Calculated properties

FeCoAl2 [P4/mmm], under +2.25% of biaxial strain in the (001) plane / r2SCAN meta-GGA (remark: doubtful) / mean density of states in a window of roughly ±0.4 eV centred on EF: 0.597 states/eV per atom / spin polarisation near the Fermi level: -52.30 % / largest local magnetic moment (spin contribution): 1.270 Bohr magnetons
VMoC [P3m1], Re substituting for Mo, 25% Re / optB86b-vdW / mean density of states in a window of roughly ±0.4 eV centred on EF: 0.505 states/eV per atom
Sr5Pb3F (strontium lead fluoride) [Fmmm, orthorhombic], P_F defect, 1 in 4 / vdW-DF3-opt1 (remark: doubtful: a label or description may not fit the structure that was computed) / mean density of states in a window of roughly ±0.4 eV centred on EF: 0.562 states/eV per atom
Hf8Ni4AsP3 [Cm, monoclinic] / r2SCAN+rVV10 / mean density of states in a window of roughly ±0.4 eV centred on EF: 0.571 states/eV per atom
FeSN [Pmn21, orthorhombic] / DFT-LDA / mean density of states in a window of roughly ±0.4 eV centred on EF: 0.390 states/eV per atom / spin polarisation near the Fermi level: -27.26 % / largest local magnetic moment (spin contribution): 0.803 Bohr magnetons
Zn-In-Ga compound ZnInGa3 [P1, triclinic], Cd_Zn defect, 1 in 5 / DFT (PBEsol) / mean density of states in a window of roughly ±0.4 eV centred on EF: 0.358 states/eV per atom
Zr4TiC5 (zirconium titanium carbide) [R-3m, rhombohedral], neutral N_i defect, 30-atom cell / DFT (PBEsol) / mean density of states in a window of roughly ±0.4 eV centred on EF: 0.185 states/eV per atom
YZr3N4 (yttrium zirconium nitride) [Pm-3m, cubic], neutral C_i defect, 32-atom cell / optB88-vdW / mean density of states in a window of roughly ±0.4 eV centred on EF: 0.262 states/eV per atom
TiRuGe (titanium ruthenium germanide) [Pnma, orthorhombic], As_Ge defect, 1 in 8 / HSE06 hybrid DFT / mean density of states in a window of roughly ±0.4 eV centred on EF: 0.304 states/eV per atom
Pt5P2 [C2/c] / r2SCAN meta-GGA / mean density of states in a window of roughly ±0.4 eV centred on EF: 0.400 states/eV per atom
SrAu4Zn6 [P-6m2] / MS-B86bl / mean density of states in a window of roughly ±0.4 eV centred on EF: 0.359 states/eV per atom
ScV2AlO6 (scandium vanadium aluminum oxide) [R3, rhombohedral], Si_Al defect, 1 in 4 / r2SCAN meta-GGA (remark: doubtful: the average over energy may be far from the value at the Fermi level itself, and can even change the other way) / mean density of states in a window of roughly ±0.4 eV centred on EF: 0.237 states/eV per atom
Ni-Ag-Cu compound Ni3AgCu4 [Pmm2, orthorhombic], In_Ag defect, 1 in 4 / r2SCAN meta-GGA / mean density of states in a window of roughly ±0.4 eV centred on EF: 0.755 states/eV per atom / spin polarisation near the Fermi level: -39.31 % / largest local magnetic moment (spin contribution): 0.530 Bohr magnetons
D88 Zr5Si3, Bi_Zr defect (8-fold site), 5% Bi / HSE06 hybrid DFT / mean density of states in a window of roughly ±0.4 eV centred on EF: 0.402 states/eV per atom
La2Pd3AgP4 (lanthanum palladium silver phosphide) [P-4m2, tetragonal], neutral Pd_Ag defect, 40-atom cell / r2SCAN meta-GGA / mean density of states in a window of roughly ±0.4 eV centred on EF: 0.323 states/eV per atom
Y2AuP2O [C2/m, monoclinic], F_O defect, 1 in 6 / r2SCAN meta-GGA / mean density of states in a window of roughly ±0.4 eV centred on EF: 0.145 states/eV per atom